Computed values

According to r2SCAN meta-GGA, the double perovskite Ca2GaTaO6 (110) surface has a surface energy σ of 1.41 J/m2. According to r2SCAN meta-GGA, the W3B4 (111) surface (space group P-4m2, #115) has a surface energy σ of 1.47 J/m2. At the r2SCAN meta-GGA level, the Mn3NiGe3 (110) surface (space group Pnma, #62) shows a surface energy σ of 1.13 J/m2. At the r2SCAN meta-GGA level, the La3Tm2Ru2 (100) surface (space group C2/c, #15) (another cut) shows a surface energy σ of 0.82 J/m2. At the r2SCAN meta-GGA level, the NdTmO2Te (105) surface (space group I4mm, #107) (remark: may be polar) shows a surface energy σ of 0.88 J/m2. According to r2SCAN meta-GGA, the cadmium pyroniobate (301) surface (space group I4_1md, #109) (remark: perhaps lowered by a distortion) has a surface energy σ of 1.26 J/m2. At the r2SCAN+rVV10 level, the (023) surface of BaAl2Te4 (space group Cccm) (remark: may be polar) shows a surface energy σ of 0.44 J/m2. At the r2SCAN meta-GGA level, the Ta3Co2Pd2 (110) surface (space group I4/mmm, #139) shows a surface energy σ of 2.29 J/m2. According to r2SCAN meta-GGA, the Na15Mg4Al7Sn4O30 (001) surface (space group C2, #5) has a surface energy σ of 1.31 J/m2. At the r2SCAN meta-GGA level, the NbCuAg (10-12) surface (space group P-6m2, #187) shows a surface energy σ of 1.86 J/m2. At the r2SCAN+rVV10 level, the (2-1-13) surface of (CO2)(TeF6) (space group R-3, #148) shows a surface energy σ of 0.11 J/m2. According to r2SCAN meta-GGA, the (001) surface of Sr10As2Se7 (space group C2/m) has a surface energy σ of 0.53 J/m2. At the r2SCAN+rVV10 level, the MnBrCl (001) surface (space group Pmmn, #59) shows a surface energy σ of 0.11 J/m2. According to r2SCAN meta-GGA, the TaW3Ir4Pt4 (010) surface (space group C2/m, #12) has a surface energy σ of 2.72 J/m2. At the r2SCAN+U level, the (211) surface of BaSr2TiO5 (space group P4/ncc) (remark: perhaps lowered by a distortion) shows a surface energy σ of 1.02 J/m2. According to r2SCAN+rVV10, the (120) surface of Sr3AlN3 (space group P21/c) (remark: may be polar) has a surface energy σ of 0.96 J/m2. According to r2SCAN meta-GGA, the SrLuCuS3 (001) surface (space group Cmcm, #63) has a surface energy σ of 0.74 J/m2. At the r2SCAN meta-GGA level, the (010) surface of Y2CdGa3Ge (space group Cmcm) shows a surface energy σ of 0.73 J/m2. According to r2SCAN+rVV10, the Sr4GeTe2 (101) surface (space group I-42d, #122) (remark: may be polar) has a surface energy σ of 0.69 J/m2. According to r2SCAN+rVV10, the NaTaTe2 (10-11) surface (space group P6_3/mmc, #194) has a surface energy σ of 0.55 J/m2. At the r2SCAN meta-GGA level, the Li2CaMgAl2N4 (101) surface (space group Pc, #7) shows a surface energy σ of 1.31 J/m2. According to r2SCAN meta-GGA, the WNiP6 (100) surface (space group C2/m, #12) (remark: perhaps lowered by a distortion) has a surface energy σ of 0.63 J/m2. According to r2SCAN meta-GGA, the Ta3WSi2 (010) surface (space group Fmm2, #42) has a surface energy σ of 2.91 J/m2. At the r2SCAN meta-GGA level, the Nd2Ru5B4 (021) surface (space group Fmmm, #69) shows a surface energy σ of 2.06 J/m2.